Simulation summary

ScRh₃Co₃P₄ (space group #6), -3.6% axial strain in the [010] direction by PBEsol => longest Co–X distance (X = first-shell neighbor) 2.822 angstrom, avg. transverse strain εT 1.258 %
CoPt₂Ni (space group #8), -1.5% axial strain in the [100] direction by PBEsol => longest Co–X distance (X = first-shell neighbor) 2.701 angstrom, avg. transverse strain εT 0.496 %
Co₂Ir₂NiCu₃ (space group #1) by PBE => longest Co–X distance (X = first-shell neighbor) 2.711 angstrom
CoNi₃Si₈ (space group #65), (001) in-plane biaxial strain of +3% by PBE => longest Co–X distance (X = first-shell neighbor) 2.358 angstrom, strain component in the direction normal to (001) -2.163 %
Pt₂ZnCoO₄ (space group #10), (100) in-plane biaxial strain of -1% by PBEsol => longest Co–X distance (X = first-shell neighbor) 1.884 angstrom, strain component in the direction normal to (100) 1.037 %
Fe₄Co (space group #69) by PBEsol => longest Co–X distance (X = first-shell neighbor) 2.419 angstrom
CoRuNi₂Ge₄ (space group #6), -2.4% axial strain in the [010] direction by PBEsol => longest Co–X distance (X = first-shell neighbor) 2.578 angstrom, avg. transverse strain εT 0.858 %
Co₄Pt₃Pd (space group #47), at 16 GPa by PBEsol => longest Co–X distance (X = first-shell neighbor) 2.605 angstrom, relative volume variation -5.615 %
FeCo7 (space group Cmm2), +1% uniaxial strain along [010] by PBE => longest Co–X distance (X = first-shell neighbor) 2.542 angstrom, avg. transverse strain εT -0.214 %
CoNi₃Si₄ (space group #6), (010) in-plane biaxial strain of +3% by PBEsol => longest Co–X distance (X = first-shell neighbor) 2.369 angstrom, strain component in the direction normal to (010) -4.940 %
TiCoCu2 (space group Pmmm) by PBE => longest Co–X distance (X = first-shell neighbor) 2.636 angstrom
Co₃Cu₂ (space group #12), (100) in-plane biaxial strain of +0.8% by PBEsol => longest Co–X distance (X = first-shell neighbor) 2.585 angstrom, strain component in the direction normal to (100) -0.984 %
CoNi₂Si₆ (space group #71) by PBEsol => longest Co–X distance (X = first-shell neighbor) 2.304 angstrom
CoPt3Si4 (space group Pm), +0.5% biaxial strain in the (001) plane by r²SCAN => longest Co–X distance (X = first-shell neighbor) 2.885 angstrom, strain component in the direction normal to (001) -0.422 %
La₂Co₃Cu₃ (space group #47), (001) in-plane biaxial strain of -1.2% by LDA => longest Co–X distance (X = first-shell neighbor) 2.966 angstrom
Ru₂Co₂NiSi₁₀ (space group #8), (001) in-plane biaxial strain of +1% by PBEsol => longest Co–X distance (X = first-shell neighbor) 2.357 angstrom, strain component in the direction normal to (001) -1.363 %
FeCo₃PtNi₃ (space group #25) by PBEsol => longest Co–X distance (X = first-shell neighbor) 2.579 angstrom
CoNiSi2 (space group Pmm2), -1.5% uniaxial strain along [001] by PBEsol => longest Co–X distance (X = first-shell neighbor) 2.879 angstrom, avg. transverse strain εT 0.456 %
FeCoB2 (space group Pmc21), +2.4% uniaxial strain along [001] by PBE => longest Co–X distance (X = first-shell neighbor) 2.153 angstrom, avg. transverse strain εT -0.729 %
CoNiGeSi (space group P21), -2% biaxial strain in the (001) plane by PBEsol => longest Co–X distance (X = first-shell neighbor) 2.909 angstrom, strain component in the direction normal to (001) 2.431 %
RuIrCo (space group #44), -2.4% axial strain in the [001] direction by PBE => longest Co–X distance (X = first-shell neighbor) 2.679 angstrom, avg. transverse strain εT 0.592 %
Fe₂Co₂PtNi₇ (space group #25), (001) in-plane biaxial strain of +4.5% by PBE => longest Co–X distance (X = first-shell neighbor) 2.659 angstrom, strain component in the direction normal to (001) -5.806 %
CoNi2Cu4 (space group Imm2), +2.25% uniaxial strain along [010] by PBE => longest Co–X distance (X = first-shell neighbor) 2.572 angstrom, avg. transverse strain εT -0.811 %
RhCo₃ (space group #25), +1.5% axial strain in the [001] direction by PBE => longest Co–X distance (X = first-shell neighbor) 2.674 angstrom, avg. transverse strain εT -0.426 %
Co2RuO4 (space group Imma), +2% uniaxial strain along [010] by PBE => longest Co–X distance (X = first-shell neighbor) 1.968 angstrom, avg. transverse strain εT -0.618 %
CoPt₃Cu₃ (space group #44) by PBEsol => longest Co–X distance (X = first-shell neighbor) 2.664 angstrom
IrCo₅ (space group #65) by PBEsol => longest Co–X distance (X = first-shell neighbor) 2.528 angstrom
CaMgCo₂Al₈ (space group #65), (001) in-plane biaxial strain of +1% by PBE => longest Co–X distance (X = first-shell neighbor) 2.539 angstrom, strain component in the direction normal to (001) -1.018 %
FeCoNi₂ (space group #25) by PBEsol => longest Co–X distance (X = first-shell neighbor) 2.479 angstrom
MnFe2Co2 (space group Imm2), -2% uniaxial strain along [100] by PBEsol (remark: doubtful) => longest Co–X distance (X = first-shell neighbor) 2.440 angstrom, avg. transverse strain εT -0.140 %
RuCo₅ (space group #38), (100) in-plane biaxial strain of -3% by PBEsol => longest Co–X distance (X = first-shell neighbor) 2.486 angstrom, strain component in the direction normal to (100) 1.763 %
Co₆HfZr₂Si₆ (space group #12), (100) in-plane biaxial strain of +3% by PBE => longest Co–X distance (X = first-shell neighbor) 2.266 angstrom, strain component in the direction normal to (100) -2.412 %